{"formula": "α-cristobalite SiO2(101) with single silanols (one OH per surface Si) at 4.9 per nm²", "case": "reaction O-H* + SiMe3(NMe2) + MeNH2 → O-SiMe3* + HNMe2 + MeNH2 (first ligand exchange), 1.63 nm² cell", "xc": "r2SCAN+rVV10", "remark": "not checked against measurements", "co-adsorption energy of both molecules before reaction (negative if bound) [eV]": -1.81, "reaction energy (from the separated reactants to the separated products) [eV]": -0.86, "reaction energy (from the separated reactants to the separated products, at the best site found) [eV]": -1.01, "reaction energy (from the separated reactants to the adsorbed products, before desorption) [eV]": -1.51, "desorption energy of both gaseous products [eV]": 0.64}
{"formula": "gaseous InMe(iPr)", "case": "name: isopropyl(methyl)indium", "xc": "ωB97X-D3(BJ)", "shortest In-C distance (center to ligand) [Å]": 2.189, "longest In-C distance (center to ligand) [Å]": 2.217, "C-In-C angle [degrees]": 114}
{"formula": "low-density non-crystalline InGaZnO4 (mass density 5.24 g/cm³)", "case": "O atom (bonded to 2 In and 1 Ga at 1.87 to 2.15 Å), defect-free, quenched sample 6", "xc": "DFT (r2SCAN)", "remark": "such values missed their lab check; a learned potential made the glass", "quadrupole coupling C_Q of ¹⁷O [MHz]": 4.22, "field-gradient asymmetry η": 0.87}
{"formula": "single gas-phase pair of neutral Ba and Ta atoms", "case": "lowest electronic state found, spin-unrestricted", "xc": "scalar-relativistic CCSD(T)", "remark": "unlike r2SCAN's", "net number of unpaired spins (1.8 Å apart)": 1}
{"formula": "bare CoSi2(111), ending in a Si-Co-Si trilayer", "case": "C atom (in C4CoO4; bonded to O and Co, and to Co of the surface) of reacted Co2(CO)8 (split into 2 × C4CoO4 (on Co and Si)), coverage 0.91 per nm²", "xc": "r2SCAN on r2SCAN+rVV10 geometries", "remark": "other products may be lower", "Bader charge of C (ground state) [e]": 0.71, "Bader charge of C (with the core hole, counting its charge) [e]": 0.00, "adsorbate's gain of Bader electrons with the core hole (which overstates the charge transfer)": 1.03}
{"formula": "amorphous In-Ga-Zn-O (In:Ga:Zn = 4:1:1)", "case": "O atom (bonded to 3 In and 1 Zn; 2.51 Å from the defect) at interstitial H (charge +1; as a hydroxyl; nearest metals In at 2.3 Å, In at 2.6 Å, Zn at 2.6 Å, In at 2.6 Å and In at 2.8 Å)", "xc": "DFT (r2SCAN)", "remark": "such values missed their lab check; a learned potential made the glass", "quadrupole coupling C_Q of ¹⁷O [MHz]": 2.34, "field-gradient asymmetry η": 0.82}
{"formula": "CsCl-type RuAl Σ3 (112)[1-10] symmetric tilt boundary with Mn replacing Ru", "case": "1.15 solute atoms per nm²", "xc": "DFT (LDA)", "magnetic moment of the Mn solute [μB]": 2.84}
{"formula": "SiH2OH adsorbed on W(110)", "xc": "rev-vdW-DF2", "remark": "this method missed its lab check", "formation energy (against H2O(g), SiH4(g) and H2(g)) [eV]": -3.09}
{"formula": "diamond cubic silicon", "sg": "Fd-3m, No. 227", "case": "substitutional Zn atom complexed with a substitutional Zn atom, charge 0, spin 1, about D3d symmetry, nucleus: Si with 4 Si at 2.35 to 2.36 Å, 5.87 Å from the atom with the most spin, mean of 12 alike", "xc": "PBEsol on HSE06 geometries", "remark": "the ground state is unsure; probably depends on the cell's size", "net spin on the atom (in its Voronoi cell) [electrons]": 0.007}
{"formula": "Mo", "sg": "Im-3m", "case": "dissolved Cu", "xc": "RPBE on r2SCAN geometries", "remark": "the same calculation in r2SCAN missed its lab check on differences between solutes", "equilibrium activation energy of diffusion by vacancies, from its most stable site [eV]": 3.78}
{"formula": "elementary step CH2CHCCH* + O* → CHCHCCH* + OH* on Ir(211)", "xc": "rev-vdW-DF2", "remark": "not checked against measurements", "reaction energy (each species adsorbed separately) [eV]": 0.08}
{"formula": "surface reaction SiI2OH_ads → SiI2_ads + OH_ads on tetragonal MoSi2(112), Si termination", "xc": "RPBE//rev-vdW-DF2", "remark": "the saddle is mainly another motion than the bond's breaking", "activation barrier from the adsorbed reactant [eV]": 0.21}